Calculations on the reaction O-H* + Ru(EtCp)2 → O-Ru(EtCp)* + EtCpH (Ru(EtCp)2 = bis(ethylcyclopentadienyl)ruthenium) at a full inhibitor layer of acetic acid (bound by AcOH + OH* → C2H3O2* + H2O; 3.4 per nm²) on a-SiO₂ (4.1 OH/nm²) (1.45 nm² cell) with r2SCAN+rVV10 (remark: one patch of a glass that a learned potential made; the slab has a lower form) yield a H–C distance of the forming or breaking bond in the activated complex of 1.38 Å, a Ru–O distance of the forming or breaking bond in the activated complex of 4.00 Å, an O–H distance of the forming or breaking bond in the activated complex of 1.28 Å, a transition-state Ru···C separation, minimum of 5 reacting pairs of 2.12 Å and a longest reacting Ru–C distance at the TS (of 5) of 2.94 Å.